Relaxed structures from a DFT study of randomly placed Cu atoms on W sites in W (Im-3m); 3.0 per 100 lattice sites

They can include metastable forms, forms that only their symmetry keeps from distorting, and reference structures, such as a clean host or a free molecule. Many lattices were held, and may come from another functional. Learned potentials proposed many of the starting structures, and made any amorphous part.

A periodic cell (6 Cu and 194 W atoms), relaxed in PBEsol with the lattice free:
200
Lattice="-3.1355 -6.2753 -12.5499 3.1355 -12.5471 6.2732 -14.1173 -1.5687 4.7081" pbc="T T T"
W -4.713 -7.846 -10.979
W -6.281 -9.414 -9.417
W -3.133 -9.414 -9.414
W -6.278 -6.279 -9.411
W -3.132 -6.277 -9.417
W -1.567 -10.979 -7.858
W -14.102 -7.838 -7.856
W -10.977 -7.84 -7.869
W -1.568 -14.117 -7.845
W -7.843 -10.982 -7.805
W -4.707 -10.983 -7.84
W -7.846 -7.845 -7.845
W -4.706 -7.845 -7.847
W -1.567 -7.843 -7.845
W -4.706 -4.707 -7.842
W -6.283 -15.692 -6.269
W -3.145 -15.689 -6.275
W -9.412 -12.556 -6.279
W -6.27 -12.559 -6.278
W -12.548 -12.541 -6.279
W -3.133 -12.549 -6.275
W -15.677 -9.415 -6.281
W -12.544 -9.402 -6.317
W -9.418 -9.407 -6.277
W -6.272 -9.406 -6.282
W -3.136 -9.413 -6.275
W -9.412 -6.274 -6.273
W -6.279 -6.274 -6.273
W -3.138 -6.275 -6.272
W -12.541 -6.243 -6.271
W -7.845 -17.279 -4.717
W -4.715 -17.258 -4.703
W -1.569 -17.256 -4.708
W -14.116 -14.112 -4.706
W -10.98 -14.113 -4.715
W -7.846 -14.093 -4.708
W -4.711 -14.117 -4.707
W -1.559 -14.117 -4.706
W -14.103 -10.978 -4.709
W -10.939 -10.979 -4.708
Cu -7.849 -10.98 -4.715
W -4.748 -10.98 -4.696
W -1.578 -10.981 -4.709
W -7.848 -7.876 -4.706
W -14.11 -7.85 -4.713
W -10.98 -7.848 -4.718
W -4.709 -7.844 -4.706
W -1.568 -7.845 -4.705
W -7.843 -4.701 -4.706
W -4.707 -4.705 -4.704
W -1.566 -4.706 -4.709
W -12.546 -9.413 -3.153
W -9.416 -18.84 -3.133
W -6.284 -18.835 -3.134
W -12.541 -15.688 -3.139
W -9.408 -15.691 -3.098
W -6.281 -15.687 -3.134
W -3.143 -15.686 -3.137
W -0.003 -15.684 -3.14
W -9.408 -12.556 -3.131
W -12.548 -12.548 -3.142
W -6.271 -12.548 -3.135
W -3.142 -12.546 -3.14
W -0.004 -12.549 -3.141
W -9.412 -9.405 -3.129
W -6.268 -9.413 -3.134
W -3.135 -9.41 -3.139
W -15.683 -6.275 -3.139
W -12.543 -6.276 -3.127
W -9.41 -6.271 -3.137
W -6.277 -6.273 -3.131
W -3.14 -6.277 -3.134
W -6.281 -3.14 -3.134
W -3.143 -3.137 -3.132
W -14.12 -17.255 -1.569
W -10.984 -17.257 -1.571
W -7.847 -17.258 -1.58
W -4.707 -17.252 -1.566
W -14.115 -14.117 -1.568
W -10.986 -14.113 -1.575
W -7.843 -14.11 -1.573
W -4.708 -14.118 -1.565
W -1.57 -14.117 -1.571
W -14.112 -10.98 -1.569
W -10.975 -10.974 -1.57
W -7.843 -10.976 -1.607
W -1.571 -10.979 -1.567
W -14.112 -7.84 -1.571
W -10.979 -7.837 -1.573
W -7.848 -7.84 -1.565
W -4.708 -7.843 -1.567
W -1.569 -7.839 -1.568
W -14.113 -4.705 -1.566
W -10.981 -4.704 -1.569
W -7.851 -4.703 -1.57
W -4.699 -4.707 -1.563
W -1.528 -4.705 -1.57
W -1.557 -1.572 -1.566
W -4.712 -10.98 -1.531
W -12.544 -18.823 -0.001
W -12.509 -15.686 -0.001
Cu -9.405 -15.68 -0.006
W -6.315 -15.688 0.001
W -3.15 -15.686 0.004
W -0.001 -15.683 0
W -9.409 -12.585 0.003
W -6.281 -12.552 -0.003
W -3.135 -12.553 -0.005
W -12.543 -12.548 0.001
W 0.004 -12.547 0
W -12.543 -9.411 -0.003
W -9.409 -9.425 0.004
W -6.28 -9.407 -0.002
W -3.133 -9.405 -0.006
W 0.001 -9.413 0
W -12.545 -6.273 0.042
W -9.407 -6.279 0.004
W -6.275 -6.27 0.003
W -3.141 -6.27 0.002
W -0.003 -6.279 -0.001
W -9.411 -3.138 0.023
W -6.286 -3.137 0.013
W -3.144 -3.137 0.003
W -0.003 -3.13 0.001
W -10.983 -17.26 1.571
W -7.839 -17.261 1.569
W -10.984 -14.112 1.573
W -7.839 -14.11 1.573
W -4.708 -14.077 1.576
W -1.574 -14.114 1.569
W 1.568 -14.113 1.569
W -14.112 -10.983 1.57
W -10.965 -10.979 1.567
W -7.806 -10.975 1.56
Cu -4.709 -10.979 1.565
W -1.61 -10.978 1.571
W 1.558 -10.979 1.565
W -4.709 -7.878 1.571
W -14.121 -7.844 1.567
W -10.971 -7.849 1.561
W -7.841 -7.837 1.57
W -1.572 -7.845 1.569
W -14.121 -4.7 1.566
W -10.966 -4.689 1.554
W -7.836 -4.688 1.562
W -4.706 -4.714 1.583
W -1.57 -4.706 1.567
Cu -7.89 -1.609 1.622
W -4.742 -1.571 1.571
W -12.545 -15.683 3.137
W -9.405 -15.685 3.103
W -6.274 -15.683 3.143
W -6.276 -12.552 3.144
W -3.139 -12.553 3.147
W -12.547 -12.536 3.138
W -9.409 -12.547 3.138
W 0 -12.548 3.14
W -12.547 -9.372 3.138
W -9.414 -9.399 3.136
W -6.279 -9.406 3.15
W -3.136 -9.408 3.146
W 0.004 -9.412 3.133
Cu -12.532 -6.262 3.131
W -6.291 -6.272 3.133
W -3.147 -6.269 3.134
W -0.005 -6.274 3.137
W -9.447 -6.238 3.138
W -12.51 -3.176 3.136
Cu -9.381 -3.114 3.11
W -6.299 -3.143 3.144
W -10.973 -14.119 4.711
W -7.841 -14.121 4.71
W -4.711 -14.117 4.74
W -1.575 -14.12 4.711
W -10.979 -10.984 4.701
W -7.846 -10.977 4.702
W -4.713 -10.982 4.674
W -1.575 -10.981 4.709
W 1.567 -10.981 4.701
W -10.97 -7.845 4.709
W -7.843 -7.84 4.701
W -4.712 -7.842 4.707
W -1.571 -7.844 4.704
W -10.97 -4.699 4.712
W -7.837 -4.698 4.698
W -14.112 -1.569 4.705
W -12.549 -6.274 6.231
W -9.408 -15.683 6.268
W -6.275 -12.555 6.287
W -3.145 -12.552 6.284
W -0.002 -12.553 6.275
W -9.409 -12.547 6.275
W -12.547 -9.411 6.275
W -9.404 -9.41 6.274
W -6.273 -9.414 6.292
W -10.973 -14.116 7.845
W -7.822 -14.108 7.839
W -10.975 -10.978 7.842
W -7.835 -10.976 7.845
W -9.411 -12.563 9.407

A periodic cell (6 Cu and 194 W atoms), relaxed in PBEsol with the lattice free:
200
Lattice="0.002 -6.2666 -12.5502 -12.5534 -6.2708 3.1416 -6.276 12.5426 -6.2787" pbc="T T T"
W -6.274 6.275 -18.791
W -7.848 4.7 -17.265
W -6.274 0.021 -15.692
W -12.551 3.14 -15.689
W -9.408 3.136 -15.687
W -6.269 3.178 -15.689
Cu -6.274 6.272 -15.689
W -17.25 -1.573 -14.121
W -14.111 -1.568 -14.121
W -10.965 -1.567 -14.121
W -7.804 -1.565 -14.123
Cu -4.712 -1.563 -14.126
W -4.707 1.533 -14.122
W -17.254 1.575 -14.121
W -14.116 1.57 -14.118
W -10.974 1.566 -14.121
W -7.84 1.564 -14.109
W -10.986 4.706 -14.12
W -7.85 4.698 -14.118
W -4.703 4.691 -14.113
W -15.728 0 -12.552
W -12.562 0.003 -12.55
W -15.689 3.136 -12.552
W -6.274 3.138 -12.551
W -9.411 6.271 -12.552
W -6.272 6.272 -12.588
W -6.275 9.404 -12.554
W -15.685 -6.261 -12.548
W -9.412 -6.258 -12.549
W -3.135 -6.268 -12.546
W -15.691 -3.128 -12.545
W -12.552 -3.132 -12.546
W -9.414 -3.128 -12.524
W -6.283 -3.128 -12.542
W -3.133 -3.133 -12.548
W -9.413 0.002 -12.547
W -6.274 0.01 -12.547
W -3.135 0.012 -12.544
W -12.548 3.136 -12.55
W -9.409 3.133 -12.543
W -14.158 -7.833 -10.976
W -10.995 -7.837 -10.978
W -7.847 -7.837 -10.979
W -4.709 -7.831 -10.978
W -14.126 -4.7 -10.99
W -10.989 -4.701 -10.987
W -7.842 -4.7 -10.983
W -4.709 -4.69 -10.984
W -1.575 -4.694 -10.986
W -14.119 -1.568 -10.982
W -10.982 -1.561 -10.984
W -7.84 -1.553 -10.986
W -4.705 -1.561 -11.016
W -1.57 -1.562 -10.986
W -17.251 1.574 -10.974
W -14.112 1.566 -10.968
W -10.975 1.577 -10.981
W -4.714 1.572 -10.982
W -14.12 4.704 -10.983
W -10.979 4.706 -10.98
W -7.845 4.702 -10.981
W -4.708 4.705 -10.98
W -7.843 7.836 -10.978
W -7.846 1.573 -10.947
W -12.549 -9.401 -9.407
W -9.411 -9.393 -9.412
W -12.55 -6.262 -9.413
W -6.265 -6.264 -9.414
W -3.098 -6.266 -9.414
W -9.413 -6.227 -9.413
W -15.681 -3.13 -9.409
W -12.515 -3.129 -9.408
Cu -9.404 -3.13 -9.409
W -6.318 -3.128 -9.41
W -3.15 -3.131 -9.411
W -15.685 0.003 -9.415
W -12.546 0 -9.414
W -9.421 -0.028 -9.408
W -6.282 0.004 -9.409
W -3.142 0.003 -9.409
W -15.693 3.136 -9.414
W -12.555 3.132 -9.411
W -9.422 3.133 -9.389
W -6.283 3.139 -9.404
W -3.139 3.134 -9.415
W -12.549 6.271 -9.413
W -9.408 6.27 -9.409
W -6.276 6.269 -9.423
W -6.276 9.406 -9.414
W -4.71 -1.561 -7.856
W -10.984 -7.833 -7.843
W -7.849 -7.835 -7.842
W -14.126 -4.697 -7.841
W -10.988 -4.7 -7.84
W -7.843 -4.696 -7.838
W -4.708 -4.699 -7.848
W -1.573 -4.694 -7.836
W -14.124 -1.561 -7.842
W -10.99 -1.555 -7.836
W -1.571 -1.559 -7.849
W -7.84 -1.52 -7.838
W -17.257 1.567 -7.84
W -14.115 1.566 -7.806
W -10.967 1.568 -7.849
Cu -7.886 1.603 -7.817
W -4.744 1.571 -7.846
W -17.261 4.703 -7.846
W -14.12 4.7 -7.842
W -10.97 4.692 -7.848
W -7.839 4.685 -7.847
W -4.702 4.704 -7.83
W -10.98 7.836 -7.847
W -7.834 7.834 -7.842
W -12.555 -9.441 -6.271
W -12.558 -6.276 -6.276
W -9.417 -6.267 -6.275
W -6.277 -6.269 -6.274
W -12.549 -3.132 -6.274
W -9.414 -3.126 -6.314
W -6.278 -3.13 -6.277
W -3.139 -3.131 -6.278
W -15.699 -0.002 -6.278
W -12.546 0.001 -6.281
W -9.419 0.02 -6.272
W -6.287 0.015 -6.271
W -3.144 0.006 -6.273
W -15.682 3.14 -6.28
W -12.504 3.143 -6.28
Cu -9.372 3.091 -6.313
W -6.302 3.138 -6.27
W -3.147 3.139 -6.28
W -9.413 6.235 -6.271
W -15.69 6.272 -6.272
W -12.549 6.268 -6.276
W -6.278 6.269 -6.278
W -9.413 9.397 -6.279
W -6.276 9.405 -6.274
W -10.984 -7.83 -4.705
W -14.131 -4.687 -4.705
W -10.985 -4.695 -4.705
W -7.846 -4.699 -4.705
W -4.706 -4.7 -4.707
W -10.986 -1.561 -4.705
W -7.851 -1.564 -4.71
W -4.711 -1.563 -4.708
W -1.569 -1.567 -4.71
W -14.118 -1.525 -4.71
W -17.224 1.567 -4.702
Cu -14.122 1.575 -4.71
W -11.01 1.56 -4.714
W -7.851 1.564 -4.73
W -4.71 1.578 -4.709
W -1.569 1.57 -4.71
W -17.256 4.699 -4.707
W -14.119 4.66 -4.706
W -10.98 4.698 -4.709
W -7.842 4.685 -4.715
W -4.713 4.705 -4.67
W -14.12 7.824 -4.706
W -10.978 7.837 -4.71
W -7.842 7.831 -4.707
W -4.705 7.832 -4.708
W -9.419 -3.128 -3.151
W -9.414 3.137 -3.161
W -12.556 -6.27 -3.138
W -9.412 -6.269 -3.134
W -12.559 -3.132 -3.136
W -6.28 -3.134 -3.139
W -3.14 -3.134 -3.136
W -15.693 -0.003 -3.135
W -12.552 -0.002 -3.134
W -9.407 0.01 -3.138
W -6.274 0.002 -3.139
W -3.139 0.001 -3.135
W -15.694 3.138 -3.132
W -12.538 3.136 -3.136
W -6.282 3.135 -3.137
W -3.137 3.135 -3.149
W -15.69 6.271 -3.136
W -12.549 6.269 -3.137
W -9.412 6.264 -3.138
W -10.986 -4.701 -1.566
W -7.845 -4.701 -1.564
W -14.127 -1.563 -1.566
W -10.983 -1.563 -1.566
W -7.846 -1.56 -1.568
W -4.704 -1.56 -1.565
W -1.567 -1.567 -1.57
W -14.118 1.575 -1.602
W -10.982 1.572 -1.572
W -7.848 1.575 -1.579
W -4.712 1.607 -1.568
W -1.575 1.572 -1.569
W -12.555 -6.268 0.016
W -12.553 -3.13 0.003
W -9.412 -3.132 0.001
W -6.272 -3.136 0.001
W -12.553 0.002 0.001
W -6.276 0.001 0
W -10.985 -4.706 1.572

A periodic cell (6 Cu and 194 W atoms), relaxed in PBEsol with the lattice free:
200
Lattice="0.0019 12.5487 6.2734 -0.0012 6.2772 -12.5524 -15.691 -0.0012 -0.0021" pbc="T T T"
W -14.129 7.845 -10.99
W -10.984 7.84 -10.986
W -7.84 7.84 -10.984
W -4.705 7.849 -10.982
W -1.574 7.859 -10.981
W -3.141 6.232 -9.416
W -12.554 6.273 -9.416
W -9.412 6.267 -9.414
W -6.273 6.261 -9.417
W -0.004 6.274 -9.417
W -12.558 9.413 -9.419
W -9.413 9.411 -9.416
W -6.273 9.411 -9.416
W -3.139 9.401 -9.426
W -0.004 9.412 -9.418
W -15.686 12.552 -9.414
W -6.281 12.555 -9.409
W -3.147 12.551 -9.41
W -4.706 14.119 -7.854
W -1.573 14.121 -7.884
W -14.126 4.701 -7.845
W -10.988 4.704 -7.849
W -7.838 4.696 -7.848
W -4.711 4.704 -7.843
W -1.57 4.706 -7.845
W -14.123 7.841 -7.847
W -10.982 7.842 -7.844
W -7.844 7.841 -7.843
W -4.71 7.843 -7.842
W -1.573 7.844 -7.845
W -14.124 10.984 -7.847
W -10.981 10.983 -7.842
W -7.842 10.983 -7.847
W -4.707 10.983 -7.844
W -1.575 10.988 -7.842
W -14.126 14.122 -7.847
W -10.981 14.124 -7.847
W -7.84 14.122 -7.848
W -15.687 3.136 -6.277
W -12.517 3.138 -6.279
W -3.144 3.142 -6.277
W -9.413 6.236 -6.279
W -12.553 6.274 -6.276
W -6.277 6.27 -6.278
W -3.14 6.271 -6.278
W 0 6.276 -6.278
W -12.55 9.41 -6.278
W -9.415 9.402 -6.279
W -6.278 9.408 -6.274
W -3.139 9.412 -6.281
W 0 9.413 -6.278
W -12.554 12.552 -6.281
W -9.412 12.552 -6.277
W -3.141 12.557 -6.273
W -0.004 12.551 -6.274
W -12.553 15.688 -6.28
W -9.413 15.688 -6.267
W -6.273 15.684 -6.277
W -0.001 15.688 -6.279
W -6.276 12.55 -6.241
W -3.137 15.689 -6.24
W -14.124 4.699 -4.71
W -10.99 4.698 -4.707
W -7.844 4.698 -4.711
W -4.711 4.7 -4.712
W -1.566 4.708 -4.71
W -14.123 7.839 -4.706
W -10.98 7.846 -4.709
W -7.842 7.837 -4.707
W -4.707 7.837 -4.707
W -1.575 7.845 -4.696
W -14.125 10.983 -4.706
W -10.984 10.985 -4.695
W -7.845 10.977 -4.708
W -4.705 10.976 -4.709
W -1.571 10.983 -4.704
W -14.117 14.118 -4.707
W -10.983 14.12 -4.707
W -7.852 14.125 -4.71
W -4.706 14.114 -4.721
W -1.562 14.113 -4.724
W -14.116 17.253 -4.712
W -10.979 17.252 -4.723
W -7.845 17.252 -4.71
W -4.711 17.261 -4.716
W -1.566 17.261 -4.716
W -9.402 3.14 -3.183
W -12.561 3.141 -3.145
W -6.24 3.137 -3.146
Cu -3.132 3.138 -3.141
W -0.041 3.14 -3.14
W -3.14 6.238 -3.142
W -12.555 6.279 -3.137
W -9.412 6.277 -3.14
W -6.271 6.282 -3.14
W -0.005 6.276 -3.143
W -12.554 9.415 -3.138
W -9.41 9.416 -3.141
W -3.141 9.417 -3.14
W -0.002 9.414 -3.138
W -6.274 9.45 -3.133
W -12.543 12.548 -3.144
W -9.372 12.55 -3.141
W -0.011 12.55 -3.133
Cu -6.276 12.565 -3.132
W -3.175 12.588 -3.135
W -6.235 15.648 -3.141
W -12.558 15.683 -3.14
W -9.4 15.681 -3.101
Cu -3.145 15.677 -3.147
W -0.043 15.684 -3.14
W -14.119 1.571 -1.576
W -10.982 1.566 -1.572
W -7.847 1.571 -1.573
W -4.713 1.563 -1.569
W -1.567 1.564 -1.565
W -14.12 4.704 -1.575
W -10.983 4.703 -1.569
W -7.847 4.702 -1.574
W -4.714 4.706 -1.572
W -1.567 4.712 -1.565
W -14.127 7.843 -1.568
W -10.982 7.844 -1.571
W -7.841 7.838 -1.573
W -4.703 7.844 -1.57
W -14.12 10.986 -1.569
W -7.85 10.979 -1.567
W -4.702 10.98 -1.567
W -1.572 10.982 -1.567
W -14.121 14.118 -1.572
W -10.986 14.11 -1.574
W -7.842 14.117 -1.569
W -4.712 14.12 -1.56
W -1.565 14.115 -1.566
W -1.573 7.848 -1.534
W -10.984 10.982 -1.53
W -12.552 -0.002 -0.003
W -12.554 3.137 -0.007
W -9.413 3.135 -0.017
W -6.272 3.137 -0.006
W -3.14 3.134 -0.039
W -0.004 3.136 -0.003
W -15.686 6.276 -0.004
W -12.55 6.277 -0.001
W -9.414 6.275 -0.001
W -6.278 6.28 -0.002
W -3.141 6.272 -0.006
W -15.687 9.418 -0.004
W -12.551 9.411 -0.001
W -9.407 9.416 -0.006
W -6.274 9.418 -0.002
W -3.146 9.42 -0.004
W -6.271 12.546 -0.043
W -12.56 12.555 -0.006
W -9.402 12.596 -0.011
W -3.141 12.558 -0.004
W -0.004 12.552 0
Cu -9.417 15.677 -0.004
W -6.304 15.682 -0.003
W -14.126 4.71 1.563
W -10.984 4.717 1.568
W -7.841 4.706 1.565
W -4.705 4.709 1.569
W -1.57 4.745 1.57
W -14.158 7.848 1.566
W -7.835 7.848 1.565
W -4.668 7.847 1.563
Cu -1.576 7.843 1.566
W -10.989 7.883 1.565
W -1.565 10.944 1.564
W -14.088 10.983 1.564
Cu -10.967 10.988 1.551
W -7.882 10.983 1.566
W -4.715 10.984 1.564
W -14.123 14.115 1.559
W -10.992 14.077 1.571
W -7.835 14.114 1.561
W -4.705 14.119 1.564
W -1.566 14.101 1.56
W -12.546 6.275 3.132
W -9.413 6.273 3.136
W -12.555 9.413 3.133
W -9.405 9.411 3.139
W -6.273 9.416 3.135
W -0.001 9.42 3.137
W -12.555 12.549 3.135
W -6.269 12.547 3.122
W -9.407 12.556 3.135
W -3.135 12.592 3.132
W -0.005 12.553 3.132
W -3.141 9.429 3.151
W -14.123 10.981 4.699
W -10.98 10.984 4.665
W -7.841 10.981 4.702
W -4.703 10.975 4.701
W -1.572 10.977 4.698
W -9.413 12.544 6.271
W -6.277 12.546 6.268
W -3.135 12.546 6.268
W 0.003 12.546 6.268
